Computed values

RPBE ΔSCF on r2SCAN+rVV10 geometries run on Mo(110) (clean surface), surface Mo atom (bonded to 10 Mo, and to Cl of the adsorbate; level with the adsorbate-free surface's top heavy atom; one of 3 alike) beside the adsorbed product of the step SiH2Cl* → SiH2* + Cl* (earlier: SiH2Cl2 dissociates at its bond to Cl), adsorbate coverage of 0.89 per nm² (remark: its lab check passed, but had no case like this; the product may have lower forms) finished: molybdenum 3d5/2 electron binding energy below the Fermi level after calibration against a single experimental peak = 227.76 eV, ΔE_B(Mo 3d5/2) relative to the substrate line = -0.14 eV